DFT results

| formula | space group | case | functional | calculated band gap [eV] |
|---|---|---|---|---|
| RuCo2Al3 | P4/mmm | - | PBEsol+DMFT | 0.00 |
| NbPt$_3$ | I4/mmm | +2.4% biaxial strain in the (001) plane, other dimensions held | vdW-DF3-opt1 | 0.00 |
| CaAuBi | P63/mmc | at 4 GPa | r2SCAN | 0.00 |
| CaNiSi$_2$ | P6$_3$/mmc | - | HSE06 | 0.00 |
| Y$_2$C$_3$N$_6$ | C2/m | +2% uniaxial strain along [010], other dimensions held | HSE06 | 3.70 |
| Mg$_2$SnCdSe$_4$ | C2/m | +1.5% biaxial strain in the (010) plane | GW (G0W0 from PBEsol) | 0.72 |
| ZnTiGa$_2$ | P4/mmm | on the lattice of MgTiGa2 | HSE06 | 0.00 |
| W$_3$Mo$_4$ | I4/mmm | - | HSE06 | 0.00 |
| Y$_4$SnN$_5$ | I4/m | - | r2SCAN | 0.00 |
| B2 RhAl | Pm$\bar{3}$m | -2% biaxial strain in the (110) plane | HSEsol | 0.00 |
| ordered Mg$_{0.5}$Cd$_{0.25}$Zn$_{0.25}$S | P3m1 | P3m1 order with 40% unlike pairs | r²SCANh | 3.12 |
| Pt3Si | C2/m | -0.75% biaxial strain in the (001) plane | HSEsol | 0.00 |